First-principles data

Formula & Symmetry & Case & Method & Remark & Result & lab value \\
\hline
Al₂CuTi₃ & P2/m & - & DFT-PBE & - & unit cell dimension a 4.822 Å; b-axis lattice constant 2.859 Å; c lattice constant 6.778 Å; calculated density 4.640 g/cm³; average nearest-neighbor distance ⟨dNN⟩ 2.709 Å; lattice angle β of the conventional cell 91.10 degrees & - \\
CuPt (10-11) surface & R-3m & film 6.9 angstroms in thickness & MEAM (force field) & - & surface energy σ 1.69 J/m² & - \\
BiGa & P4/nmm & substitutional Cd impurity at the Ga site (Cd_Ga), 25% Cd substitution & DFT-PBEsol & - & electronic DOS in a window of about ±0.4 eV centered on the Fermi energy 0.467 states/eV per atom & - \\
GaIn₂As₃ (100) surface & Imm2 & film 4.2 angstroms in thickness & PBE+D3 & - & valence band maximum below the vacuum level 5.12 eV & - \\
ordered PtSe₀.₂₅S₁.₇₅ & P3m1 & sheet, 1-layer & PET-OMat-S+D3(BJ) (machine-learned potential) & - & cleavage energy Ecl 0.61 J/m² & - \\
CrO₃ & Ama2 & - & PBE+D3(BJ) & - & unit cell dimension a 5.750 Å; b-axis lattice constant 8.450 Å; c lattice constant 4.787 Å & a = 5.74 Å (oC16, on the paper's own axes) \\
Be₂KBO₃F₂ & R32 & neutral B vacancy (V_B), 36-site supercell & r2SCAN+rVV10 & - & total spin magnetic moment of the cell 3 Bohr magnetons; maximum site-projected spin moment 0.798 Bohr magnetons & - \\
ordered In₀.₅Ga₀.₅As (010) surface & Cm & film 10.5 angstroms in thickness & DFT-PBE & - & average nearest-neighbor distance ⟨dNN⟩ 2.534 Å; height difference between the highest and lowest nuclei in the film 9.082 Å; smallest interatomic separation 2.466 Å & - \\
EuS & Fm-3m & (001) surface, 5.7 Å film & SevenNet-0 (machine-learned potential) & - & surface energy σ 0.42 J/m² & - \\
VTa₂N₃ & P-62m & - & DFT-PBEsol & - & bulk modulus B 333 GPa & - \\
Ba & Im-3m & - & DFT-r2SCAN & - & Poisson's ratio (Hill) 0.209 & Poisson's ratio = 0.28 (bcc) \\
InN & F-43m & (110) surface, 5.3 Å film & DFT-PBE & doubtful: it includes the strain energy of another functional's geometry & surface energy σ 1.34 J/m² & - \\
AlGa₂As₂Sb (11-20) surface & P3m1 & film 6.2 angstroms in thickness & DFT-HSE06 & - & valence band maximum below the vacuum level 5.43 eV & - \\
NbTa₂N₃ & P-62c & substitutional vanadium impurity at the Ta site (6-fold site), 8.33% V substitution & DFT-r2SCAN & - & electronic DOS in a window of about ±0.4 eV centered on the Fermi energy 0.124 states/eV per atom & - \\
PbBrI & P3m1 & sheet, 1 layer & HSE06@PBE & doubtful & electron affinity (EA) 3.57 eV & - \\
Mg₂AsCl (11-20) surface & R3m & film 8.7 angstroms in thickness & PBE+D3 & - & calculated min. direct gap 0.975 eV & - \\